First-principles data

When the acid dissociation equilibrium [Fe(C2H3N3)(H2O)5]³⁺ ⇌ [Fe(C2H3N3)(OH)(H2O)4]²⁺ + H⁺ in water (ligand, in any protonation state: 1,2,4-triazole) is calculated with PBE0-D3(BJ)/SMD//B3LYP-D4 with 12 explicit outer waters (remark: the same calculation in ωB97M-V/SMD missed its lab check; the method's mean absolute error on like measurements is 2.2 log units), the pKa value at 25 °C is 1.3.

We ran ωB97M-V/C-PCM//B3LYP-D4 with no outer waters and a literature proton hydration energy on the loss of H⁺ and H2O from [In(C4H5O6)(H2O)5]²⁺ to give [In(C4H4O6)(H2O)4]⁺ in aqueous solution (ligand, in any protonation state: L-tartrate) (remark: the same calculation in ωB97M-V/SMD missed its lab check) and found that its pKa value at 25 °C is -6.5.

We ran ωB97M-V/C-PCM//B3LYP-D4 with no outer waters and a literature proton hydration energy on the aqueous equilibrium [Mn(HO2)(H2O)5]⁺ ⇌ [Mn(HO2)(OH)(H2O)4] + H⁺ (ligand, in any protonation state: peroxide) (remark: the same calculation in ωB97M-V/SMD missed its lab check) and found that its pKa value at 25 °C is 11.7.

When the deprotonation of [W(OH)2(H2O)4]²⁺ in water to give [W(OH)3(H2O)3]⁺ and H⁺ is calculated with r2SCAN-D4/SMD//B3LYP-D4 with no outer waters and a literature proton hydration energy (remark: the same calculation in ωB97M-V/SMD missed its lab check; the method's mean absolute error on like measurements is 4.0 log units), the pKa value at 25 °C is -3.5.